{"compound": "amorphous HfO₂ with 6.7 OH/nm²", "system": "reaction C11H19O2* + H2O → Hthd + OH* at a full inhibitor layer of 2,2,6,6-tetramethyl-3,5-heptanedione (enol) (bound by Hthd + OH* → C11H19O2* + H2O; 1.7 per nm²), A = 1.19 nm², P = 10 Pa", "method": "transition-state theory on ωB97M-V//r2SCAN+rVV10", "remark": "r2SCAN+rVV10 missed its lab check on layers' densities and losses; crowded by its periodic images; one patch of a glass that a learned potential made", "log10 of the net rate per site in s⁻¹, ignoring competing reactions (150 °C)": -9.8, "log10 of the net rate per site in s⁻¹, ignoring competing reactions (250 °C)": -6.9, "log10 of the net rate per site in s⁻¹, ignoring competing reactions (350 °C)": -5.6, "log10 of the net rate per site in s⁻¹, ignoring competing reactions (450 °C)": -4.7}
{"compound": "clean Mo(110)", "system": "reaction MoO2Cl2 → MoO2Cl* + Cl* at a full inhibitor layer of CF3C2H4SH (bound by CF3C2H4SH → C3H4SF3* + ½ H2; 5.9 per nm²), A = 1.54 nm², P = 10 Pa", "method": "transition-state theory on optB88-vdW//r2SCAN+rVV10", "remark": "not checked against measurements; from a constrained structure, not a true saddle; its electronic state is in doubt; the inhibitors move aside, over an unknown barrier; the rate leaves out the wait in a deeper state, so may be far too fast; the top may be a constrained point on the way into the layer; with estimated vibrations", "log10 of the net rate per site in s⁻¹, ignoring competing reactions (250 °C)": -30.1, "log10 of the net rate per site in s⁻¹, ignoring competing reactions (400 °C)": -23.5, "log10 of the net rate per site in s⁻¹, ignoring competing reactions (550 °C)": -19.3}
{"compound": "clean Ru(0001)", "system": "reaction [C3H4F3S]* + Ru(EtCp)2 → EtCp* + [C3H4F3S]Ru(EtCp) (Ru(EtCp)2 = bis(ethylcyclopentadienyl)ruthenium) at a full inhibitor layer of CF3C2H4SH (bound by CF3C2H4SH → C3H4SF3* + ½ H2; 5.7 per nm²), less one molecule per cell,, A = 1.57 nm², P = 10 Pa", "method": "transition-state theory on rev-vdW-DF2//r2SCAN+rVV10", "remark": "not checked against measurements; an inhibitor lifts off the surface, over an unknown barrier; from a constrained structure, not a true saddle; includes a rearrangement of the surface; the final products' energy is unknown; the reference layer relaxed to a lower form; the top may be a constrained point on the way into the layer; with estimated vibrations", "log10 of the net rate per site in s⁻¹, ignoring competing reactions (150 °C)": -43.3, "log10 of the net rate per site in s⁻¹, ignoring competing reactions (250 °C)": -35.3, "log10 of the net rate per site in s⁻¹, ignoring competing reactions (350 °C)": -29.9}
{"compound": "dehydrated amorphous SiO₂ with 1.4 free OH groups per nm² and strained, exposed Si atoms", "system": "reaction O-H* + HfCl4 → O-HfCl3* + HCl, A = 1.45 nm², P = 10 Pa", "method": "transition-state theory on ωB97M-V//r2SCAN+rVV10", "remark": "r2SCAN+rVV10 missed its lab check on sticking probabilities; a lower path may exist; one patch of a glass that a learned potential made; the slab has a lower form; with estimated vibrations", "log10 of the net rate per site in s⁻¹, ignoring competing reactions (150 °C)": 1.3, "log10 of the net rate per site in s⁻¹, ignoring competing reactions (250 °C)": 2.0, "log10 of the net rate per site in s⁻¹, ignoring competing reactions (350 °C)": 1.6, "log10 of the net rate per site in s⁻¹, ignoring competing reactions (450 °C)": 1.4}